ordered Ba0.2Ca0.8Te (C2/m), neutral vacant Te site
functional: r²SCAN+rVV10
change in total cell magnetization due to one vacancy: 0.00 Bohr magnetons

lithium niobate-type zinc metagermanate, neutral vacant O site
functional: r²SCAN
change in total cell magnetization due to one vacancy: 0.00 Bohr magnetons

Bi3Ge3O11 (Pn-3), neutral vacant O site
functional: r²SCAN
change in total cell magnetization due to one vacancy: 1.33 Bohr magnetons

MnScHf3N5 (Cm), neutral vacant Mn site
functional: r²SCAN
change in total cell magnetization due to one vacancy: 4.54 Bohr magnetons

Be3BN3 (P63/mmc), neutral B vacancy
functional: r²SCAN
change in total cell magnetization due to one vacancy: 1 Bohr magnetons

LiBa2Ag16 (R3m), neutral vacant Li site
functional: r²SCAN
change in total cell magnetization due to one vacancy: 0.00 Bohr magnetons

TlTiTaO6 (P21/c), neutral vacant O site
functional: r²SCAN+U
change in total cell magnetization due to one vacancy: 0.00 Bohr magnetons

Gd6WO12 (R-3), neutral vacant O site
functional: r²SCAN
change in total cell magnetization due to one vacancy: 0.00 Bohr magnetons

ZrCuSiAs-type LaZnAsO, neutral vacant Zn site
functional: r²SCAN
change in total cell magnetization due to one vacancy: 0.00 Bohr magnetons

RbKTa2Te2O12 (P312), neutral vacant O site
functional: HSE06
change in total cell magnetization due to one vacancy: 0.00 Bohr magnetons

Ba2Cu2ThS5 (C2/m), neutral S vacancy
functional: r²SCAN
change in total cell magnetization due to one vacancy: 0.00 Bohr magnetons

Li2ScHfN3 (P2/m), neutral vacant N site
functional: r²SCAN
change in total cell magnetization due to one vacancy: 0.00 Bohr magnetons

FeIr2 (Immm), neutral Ir vacancy
functional: r²SCAN
change in total cell magnetization due to one vacancy: 0.79 Bohr magnetons

LaAu2Si2 (I4/mmm), neutral vacant La site
functional: r²SCAN
change in total cell magnetization due to one vacancy: 0.00 Bohr magnetons

TlSr2Cl5 (P21/c), neutral vacant Cl site
functional: r²SCAN+rVV10
change in total cell magnetization due to one vacancy: 1 Bohr magnetons

Cs4BeAl3Ti3O12(AsO4) (P1), neutral O vacancy
functional: r²SCAN
change in total cell magnetization due to one vacancy: 0.00 Bohr magnetons